DFT results

We ran EAM (force field) on Zr4NiCu intermetallic (Cmmm) (remark: without LO-TO splitting) and found that its maximum zone-center phonon frequency (no LO-TO splitting) is 235 1/cm.
We ran r2SCAN+rVV10 on GeSb2Te4 (R3m) and found that its atomic volume is 31.5 Å³ per atom.
We ran r2SCAN meta-GGA on strontium ruthenium oxide (SrRu2O6) (P-31m) (+2.25% shear deformation between [1-100] and [0001]) and found that its energy relative to the unstrained structure is 0.835 meV atom⁻¹ and its stress in shear is 0.878 GPa.
We ran PBEsol+D3(BJ) on magnesium silver aluminum telluride (Mg2AgAlTe4) (I-42m) and found that its m_h* (harmonic average over directions) is 0.366 m0.
When La2Ru2SiGe (Imma) is calculated with DFT-LDA (remark: doubtful: it includes the strain energy of another functional's geometry), the mixing energy relative to LaRuGe and LaRuSi in the P4/nmm structure is -0.587 meV atom⁻¹.
We ran TM on IrPt4Al5 intermetallic (P4/m) (remark: doubtful) and found that its near-Fermi-level density of states (DOS, window half-width ≈ 0.2 eV) is 0.313 states/eV per atom.
We ran r2SCAN meta-GGA on Hf3Nb3Pd2 (Immm) and found that its mean nearest-neighbour (NN) distance of hafnium for a coordination number of 14 is 3.104 angstrom.
We ran DFT (PBEsol) on radium strontium sulfide (Ra2SrS3) (Immm) and found that its VRH shear modulus G is 25.35 GPa, its VRH Young's modulus is 64.00 GPa, its Poisson's ratio ν_H in the Hill approximation is 0.262, its longitudinal sound velocity v_l (polycrystalline) is 3.784 km/s and its transverse sound velocity v_t of the polycrystalline aggregate is 2.148 km/s.
When AlSr3PO3 (P63/mmc) is calculated with DFT (PBEsol), the enthalpy of formation is -2.24 eV per atom.
When TiSi6C7 (R3m) is calculated with r2SCAN meta-GGA, the enthalpy of formation is -0.31 eV per atom.
When BaSr3Zn2 intermetallic (P4mm) (uniaxial strain ε = +1% along [001]) is calculated with PBEsol+D3(BJ), the near-Fermi-level density of states (DOS, window half-width ≈ 0.2 eV) is 0.789 states/eV per atom, the energy relative to the unstrained structure is 0.378 meV atom⁻¹ and the uniaxial stress (+ tensile, − compressive) is 0.347 GPa.
When potassium sodium vanadium oxide (KNa2VO4) (I-42m) (at 7.5 gigapascals) is calculated with HSE06 hybrid DFT, the a-axis lattice constant is 5.604 angstrom, the cell parameter along the c axis is 6.784 angstrom, the ρ_calc is 3.118 g/cm^3, the average nearest-neighbour interatomic distance is 1.948 angstrom, the minimum distance from Na to its nearest neighbors is 2.195 angstrom and the longest Na–neighbour distance in the first coordination sphere is 2.195 angstrom.
When KTlTe2 (I4/mcm) is calculated with r2SCAN meta-GGA, the m_h* (harmonic average over directions) is 0.640 m0.
We ran rVV10 on SnSi2Ge3 (Cm) ((001) plane strained biaxially by -2%) and found that its energy relative to the unstrained structure is 8.078 meV atom⁻¹ and its avg. in-plane stress (+ = tension) is -2.591 GPa.
We ran HLE17 on CaIn2PbBr6 (R3) (-1.5% uniaxial strain along [0001]) and found that its theoretical direct gap E_g,dir is 3.784 eV.
When SiGe (P21) (uniaxial strain ε = -3% along [100]) is calculated with HSE06 hybrid DFT, the theoretical direct gap E_g,dir is 1.384 eV.
We ran HSE06+D3 on CdI2-type VI2 (uniaxial strain ε = +3% along [1-100]) and found that its lowest optical-branch frequency at the BZ center (negative for an imaginary mode) is 85.48 1/cm.
When lutetium ruthenium silver carbide (Lu2RuAgC) (P4/mmm) is calculated with r2SCAN meta-GGA, the atomic volume is 18.0 Å³ per atom.
We ran DFT (PBEsol) on VAgBaRbSe4 (I-4) and found that its enthalpy of formation is -0.92 eV per atom.
We ran r2SCAN meta-GGA on titanium molybdenum carbide (Ti2Mo2C3) (C2/m) ((001) plane strained biaxially by +1.5%) and found that its near-Fermi-level density of states (DOS, window half-width ≈ 0.2 eV) is 0.384 states/eV per atom, its energy relative to the unstrained structure is 7.630 meV atom⁻¹ and its avg. in-plane stress (+ = tension) is 6.865 GPa.
We ran PBEsol+DMFT on rocksalt CrC ((110) plane strained biaxially by +0.8%) and found that its maximum long-time d-shell magnetic moment in the paramagnetic phase is 0.731 μB, its maximum equal-time d-shell moment is 2.035 μB and its quasiparticle mass enhancement 1/Z is 1.780.
When RuCu3Ni2 intermetallic (P3m1) is calculated with PET-OMat-S (machine-learned potential), the c44 is 55.87 GPa, the Poisson's ratio ν_H in the Hill approximation is 0.333, the longitudinal sound velocity v_l (polycrystalline) is 5.371 km/s, the transverse sound velocity v_t of the polycrystalline aggregate is 2.688 km/s and the elastic Debye temperature θ_D is 392.5 K.
When SnCdCu2Se3Te (Cm) is calculated with PET-OMAD-S+D3(BJ) (machine-learned potential), the enthalpy of formation is -0.21 eV per atom.
When indium gallium nitride (In2GaN3) (P-3m1) (at 5 gigapascals) is calculated with DD-r2SCANH, the theoretical E_g is 1.75 eV.
We ran DFT (PBEsol) on BaPtWO6 (P312) and found that its ε(0) is 14.8.
When chalcopyrite CdSiAs2 (I-42d) (+3% shear deformation between [110] and [001]) is calculated with B3LYP+SOC (remark: without LO-TO splitting), the maximum zone-center phonon frequency (no LO-TO splitting) is 375 1/cm.
We ran HSE06 hybrid DFT on gold manganese sulfide (AuMnS2) (R-3m) (lattice parameters set to AuCoS2 values) (remark: doubtful: the cells may be in different spin or electronic states, so their differences needn't come from the stated change) and found that its lowest optical-branch frequency at the BZ center (negative for an imaginary mode) is 88.48 1/cm.
We ran r2SCAN meta-GGA on barium magnesium cadmium germanide (Ba2Mg3CdGe4) (C222) and found that its atomic volume is 24.7 Å³ per atom.
When orthorhombic NiGe (Pnma) (-1% biaxial strain in the (001) plane) is calculated with MACE-MPA-0 (machine-learned potential) (remark: without LO-TO splitting), the maximum zone-center phonon frequency (no LO-TO splitting) is 258 1/cm.
When Ag2B2SeTe3 (C2) (+1.5% biaxial strain in the (001) plane) is calculated with DFT (PBEsol), the lowest optical-branch frequency at the BZ center (negative for an imaginary mode) is 25.66 1/cm.
When barium tin fluoride (BaSn2F6) (Immm) is calculated with r2SCAN meta-GGA, the ρ_calc is 5.120 g/cm^3, the average nearest-neighbour interatomic distance is 2.464 angstrom, the a-axis lattice constant is 4.268 angstrom, the b-axis length is 5.896 angstrom, the cell parameter along the c axis is 12.60 angstrom and the average nearest-neighbor distance at the 8-coordinate Sn site is 2.543 angstrom.
We ran SOGGA11 on Mg3SSe2 (Immm) ((001) plane strained biaxially by +2%) and found that its theoretical direct gap E_g,dir is 2.397 eV.